| Crystal | Case | Method | Result |
|---|---|---|---|
| isolated neutral K–Te diatomic system | lowest electronic state found | scalar-relativistic r2SCAN | gap from the lowest to the next electron configuration found with the atoms 0.8 Å apart 0.51 eV; gap from the lowest to the next electron configuration found with the atoms 0.9 Å apart 0.14 eV; gap from the lowest to the next electron configuration found with the atoms 1.2 Å apart 0.28 eV; gap from the lowest to the next electron configuration found with the atoms 1.3 Å apart 0.57 eV; gap from the lowest to the next electron configuration found with the atoms 2.4 Å apart 0.55 eV; gap from the lowest to the next electron configuration found with the atoms 2.6 Å apart 0.14 eV |
| an isolated pair of neutral Cr and Zr atoms | lowest electronic state found | scalar-relativistic r2SCAN | gap from the lowest to the next electron configuration found with the atoms 0.3 Å apart 0.80 eV; gap from the lowest to the next electron configuration found with the atoms 0.35 Å apart 0.91 eV; gap from the lowest to the next electron configuration found with the atoms 0.5 Å apart 0.32 eV; gap from the lowest to the next electron configuration found with the atoms 0.7 Å apart 0.64 eV; gap from the lowest to the next electron configuration found with the atoms 0.8 Å apart 0.81 eV; gap from the lowest to the next electron configuration found with the atoms 1.3 Å apart 0.84 eV |